OH-terminated m-HfO2(-111) (terminal OH: 2.3 nm⁻², bridging OH: 2.3 nm⁻²), intact adsorbed MgCp2, surface coverage 0.76 nm⁻²
functional: r2SCAN on r2SCAN+rVV10 geometries
remark: partly dissociated, with a bond stretched by over 18%
E_vac(with adsorbate) − E_vac(without adsorbate): 0.14 eV

OH-terminated α-cristobalite SiO2(101) bearing 4.9 single Si–OH groups per square nanometer, intact adsorbed 2,2,6,6-tetramethyl-3,5-heptanedione (enol), surface coverage 0.61 nm⁻²
functional: r2SCAN on r2SCAN+rVV10 geometries
E_vac(with adsorbate) − E_vac(without adsorbate): -0.71 eV

Al2O3 (amorphous, 7.2 surface F per nm²), intact adsorbed CO, surface coverage 0.90 nm⁻²
functional: r2SCAN on r2SCAN+rVV10 geometries
remark: one small patch, and a learned potential made the glass; the surface is metastable, as it has a lower form
E_vac(with adsorbate) − E_vac(without adsorbate): -0.43 eV

H/Si(100)-(2×1) (1 ML, one H per dimer atom), reacted SiF2 (inserted into a surface Si-Si bond), surface coverage 0.85 nm⁻²
functional: r2SCAN on r2SCAN+rVV10 geometries
remark: other products may be lower
E_vac(with adsorbate) − E_vac(without adsorbate): 0.36 eV